When the Lu_{Bi} defect in alpha-BFO (1 in 8) is calculated with r2SCAN+rVV10 (remark: doubtful: it includes the strain energy of another functional's geometry), the energy of substitution is -5.97 eV.
When the (0001) facet of Sn2V [P6_222] (12.1 Å film) is calculated with DFT-LDA (remark: doubtful), the electron work function is 4.42 eV.